First-principles data

Formula  System  Theory  Remark  Result  measured
Ag(100) (Fm-3m) deposited on OsSi(100) (P2_13)  -  r²SCAN+rVV10  this method failed a lab check: work of separation  separation work 2.40 J m⁻²  -
ZnSe(001) with a Bi overlayer  -  r2SCAN  -  interface energy 0.63 J m⁻²  -
InGaAs2(110) with a V2B3 overlayer  -  r²SCAN with HSE06 band edges  this method failed its lab check  Schottky barrier height for electrons -0.17 eV; Schottky barrier height for holes 0.69 eV  -
arsenic replacing germanium at the interface between TiGe2(010) and Ge(001)  2D concentration of 1.24×10¹⁴ atoms per cm²  HSE06  the contact is strongly strained; an idealized interface; the same calculation in r2SCAN failed its lab check  ΔE vs. main interface site (Ge site, Ge interior) 1.24 eV; relative energy (Ge site in the 3rd Ge atomic layer vs. main interface site) 0.46 eV; energy on the Ge site in the first atomic layer of TiGe2 relative to the main interface site 0.00 eV; solute energy relative to the main interface site (substituted for Ge, second atomic layer on the TiGe2 side) 0.01 eV; energy change on moving the impurity from the main interface site to the Ge site in the bulk of TiGe2 0.27 eV  -
LuPd(110) (Pm-3m) deposited on AlAsO4(01-12) (P3_121)  -  r²SCAN+rVV10  this method failed a lab check: work of separation  separation work 2.59 J m⁻²  -
BiInO3(100) (Pna2_1)/Ca3WO6(010) (P2_1/c) heterointerface  -  r²SCAN+rVV10 with HSE06 band edges  -  ΔE_v (film relative to the substrate) 1.01 eV  -
Ba2CaWO6(101) (I4/m) deposited on TiS2(0001) (P-3m1)  -  r²SCAN+rVV10  -  separation work 0.59 J m⁻²; shortest distance across the interface 2.88 angstrom; interface dipole potential -2.50 eV  -
substitutional Si on the In site at the TiN(001)/InP(001) interface  2D concentration of 1.43×10¹⁴ atoms per cm²  r2SCAN  the Fermi level reaches a band edge; an idealized interface; this method failed its lab check on Si and Ge  change in the conduction-band Schottky barrier with dopant segregation (doped − undoped) -0.46 eV  -
GaAs0.8125Sb0.1875/Ge on Ge(110)  -  HSE06+SOC  this method failed a lab check: barrier for electrons  ΔE_c (second layer relative to the first layer) -0.059 eV  -
Li(110) on top of C-terminated WC(0001)  -  r²SCAN+rVV10  -  ideal work of separation (W_sep) 4.04 J m⁻²; work of adhesion (lesser of the work of separation and twice the metal surface energy) 1.10 J m⁻²; equilibrium contact angle 0 deg; equilibrium interfacial distance d_0 1.18 angstrom  -
crystalline Ti3Ru on amorphous HfSiO4 with 7 O/nm² between them  -  r²SCAN with HSE06 band edges  a learned potential made the glass; doubtful  Schottky barrier height for holes 4.499 eV  -
CuZn(110) on top of La2SiO5(100)  -  r²SCAN+rVV10  -  equilibrium interfacial distance d_0 2.49 angstrom  -
Al0.5Ga0.5N/AlN heterojunction grown on GaN(0001)  -  HSE06+SOC  -  ΔE_c (second layer relative to the first layer) 0.793 eV; theoretical band gap of the first layer 4.121 eV; theoretical band gap of the second layer 5.080 eV  -
TiAl3(112) (I4/mmm) deposited on GdAlO3(001) (Pnma)  -  r²SCAN+rVV10  -  shortest distance across the interface 1.85 angstrom; interface dipole potential 1.01 eV  -
a-HfSiO4–crystalline MoTiC2 interface, with 2 O/nm² at the interface  -  r²SCAN with HSE06 band edges  a learned potential made the glass; doubtful  Schottky barrier height for holes 3.227 eV  -
GaP(110) (F-43m)/Mg2V2O7(001) (P-1) heterointerface  -  r²SCAN+rVV10 with HSE06 band edges  -  ΔE_v (film relative to the substrate) 3.48 eV; ΔE_c (film relative to the substrate) 1.47 eV  -
MgF2(110) (P4_2/mnm)/PbTiO3(100) (Pm-3m) heterointerface  -  r²SCAN+rVV10 with HSE06 band edges  -  ΔE_v (film relative to the substrate) -4.12 eV; ΔE_c (film relative to the substrate) 2.80 eV  -
P-4m2 Ga2AsP(100) [zincblende (110)] on P21/c Ba3P14(010)  -  r²SCAN+rVV10 with HSE06 band edges  -  ΔE_v (film relative to the substrate) 1.49 eV; ΔE_c (film relative to the substrate) 0.82 eV  -
Sc2O2S(0001) (P6_3/mmc) covered by La(0001) (P6_3/mmc)  -  r²SCAN+rVV10 with HSE06 band edges  this method failed a lab check: a barrier's change between two metals on one substrate  Schottky barrier height for electrons 0.39 eV; Schottky barrier height for holes 2.86 eV  -
WSeTe/PtSe2 bilayer  -  r²SCAN+rVV10  -  E_bind 16.37 meV/Å^2; interlayer distance d 3.676 angstrom; interface dipole energy -0.22 eV  -
Cr(110) on top of polar orthorhombic hafnia-type HfO2(100)  -  r²SCAN+rVV10 with HSE06 band edges  -  Schottky barrier height for electrons 1.84 eV  -
HfS2/In2Se3-oct bilayer  -  r²SCAN+rVV10  -  E_bind 13.42 meV/Å^2; interlayer distance d 3.358 angstrom; interface dipole energy 0.028 eV  -
CoSi on GaP(110)  -  r²SCAN with HSE06 band edges  this method failed a lab check: a barrier's change between two contacts on one III–V crystal; this method failed a lab check: a barrier's change between two nitrides or other such compounds on Si or Ge  Schottky barrier height for electrons 1.28 eV; Schottky barrier height for holes 0.95 eV  -
Pd2Si(0001) (P-62m) deposited on Sb2Te3(0001) (R-3m)  -  r²SCAN+rVV10  -  shortest distance across the interface 2.69 angstrom; interface dipole potential 0.29 eV  -
Pt on AlSb(001)  -  r²SCAN with HSE06 band edges  this method failed a lab check: a barrier's change between two contacts on one III–V crystal; this method failed a lab check: a barrier's change between two nitrides or other such compounds on Si or Ge  Schottky barrier height for electrons 1.26 eV; Schottky barrier height for holes 0.31 eV  Pt on AlSb: Schottky barrier for holes = 0.58 eV (p-type)
amorphous SiO2/largely crystalline HfO2 with a mixed oxide layer of 75% La and 25% Tl  -  r2SCAN  a learned potential made the glass  threshold voltage shift ΔV_th -0.825 V; extra thickness 2.855 angstrom; energy per cation with respect to the bulk crystalline oxide -0.506 eV  -
NiSi on CdSe(000-1)  -  r²SCAN with HSE06 band edges  this method failed a lab check: a barrier's change between two contacts on one III–V crystal; this method failed a lab check: a barrier's change between two nitrides or other such compounds on Si or Ge  Schottky barrier height for electrons 0.20 eV; Schottky barrier height for holes 1.22 eV  -
P-4m2 Si3Ge(112) [diamond structure (110)] on F-43m ZnSe(110)  -  r²SCAN+rVV10 with HSE06 band edges  not checked against measurements  ΔE_v (film relative to the substrate) 1.07 eV; ΔE_c (film relative to the substrate) -0.45 eV  -
c-BN(110) with a VRh overlayer  -  r²SCAN with HSE06 band edges  this method failed its lab check  Schottky barrier height for electrons 3.03 eV; Schottky barrier height for holes 2.75 eV  -
Ni(001) on top of LiF(001)  -  r²SCAN+rVV10  this method failed a lab check: a work of adhesion's change between two substrates  ideal work of separation (W_sep) 0.42 J m⁻²; work of adhesion (lesser of the work of separation and twice the metal surface energy) 0.42 J m⁻²; equilibrium contact angle 149 deg  -
a-Ga0.9Er0.1O1.09N0.27/GaN stack  -  dielectric-dependent PBE0  a learned potential made the glass; 4f levels left out  theoretical band-gap energy of the gate insulator 3.889 eV  -
β-Ga2O3(001) with a HfGe2 overlayer  -  r²SCAN with HSE06 band edges  this method failed its lab check  Schottky barrier height for electrons 0.04 eV; Schottky barrier height for holes 4.15 eV  -